Computed values

Compound  Symmetry  Method  Result  measured
BaBi2O5  Cmcm, orthorhombic  DFT (r2SCAN)  electrons per atom (filled shells, O 2p) 5.0; band centre from the Fermi level (filled shells, O 2p) -3.04 eV  -
BaThBr6  Pmma, orthorhombic  r2SCAN+rVV10  theoretical least direct gap 3.02 eV; theoretical band gap with spin-orbit coupling 2.80 eV  -
BiMg2O2(PO4)  Cmcm, orthorhombic  DFT (r2SCAN)  electrons per atom (filled shells, O 2p) 5.2; band centre from the valence band top (filled shells, O 2p) -2.46 eV  -
Rb3ReF8  P63mc  DFT (r2SCAN)  magnetisation 0.11 T  -
BaYbSi4N7  P63mc  r2SCAN shifted to the HSE06 gap  onset of direct absorption at 1 per μm 3.65 eV; theoretical onset above band gap 0.06 eV; onset of direct absorption at 10 per μm 4.15 eV; direct absorption at 589 nm 0.00 per μm; efficiency of an ideal solar cell 0.5 μm thick by direct absorption 0.8 %  -
Sr2Ag3Al4Sn  P-4m2, tetragonal  DFT (r2SCAN)  mean Bader charge (Sr) 1.37 e; mean Bader charge (Ag) -1.59 e; mean Bader charge (Al) 0.80 e; mean Bader charge (Sn) -1.15 e  -
Ba2CuAl  Amm2, orthorhombic  DFT (r2SCAN)  energy of formation -0.10 eV per atom  -
CsIn2VCl6  P21/c  r2SCAN+U+rVV10  magnetisation 0.081 T  -
CsRh5S8  C2/m, monoclinic  DFT (r2SCAN)  energy of formation -0.71 eV per atom  -
EuPd3Al2  P6/mmm  DFT (r2SCAN)  volume 18.1 Å³ per atom  -
Y2ZnIn  Fm-3m, cubic  DFT (r2SCAN)  theoretical band gap 0.00 eV  -
LaYPd2As2  P-3m1, trigonal  DFT (r2SCAN)  mean interband ε2 from 800 to 2500 nm 7.8  -
tetragonal CsN3  I4/mcm  DFT (r2SCAN)  electron density of states mass 1.5 m_e; effective density of conduction states at 300 K 4.5e+19 per cm³; distance to the next conduction band 0.04 eV; hole mass 4.6 m_e; hole density of states mass 7.5 m_e; effective density of valence states at 300 K 5.2e+20 per cm³  -
Y2Ir5P2  P4/mmm, tetragonal  DFT (r2SCAN)  interband ε2 (3 eV) 17; interband ε2 (5 eV) 9.0  -
C2H13NO12Se2U  P-1, triclinic  r2SCAN+rVV10  electrons per atom (filled shells, N 2p) 3.9; band centre from the valence band top (filled shells, N 2p) -5.93 eV; electrons per atom (filled shells, H 1s) 0.5; band centre from the valence band top (filled shells, H 1s) -5.20 eV; electrons per atom (filled shells, U 6d) 1.7; band centre from the valence band top (filled shells, U 6d) -3.09 eV  -
c-hafnium oxide  -  DFT (r2SCAN)  r2SCAN gap without the coupling 4.30 eV  HfO2 (phase not stated): band gap 5.8 eV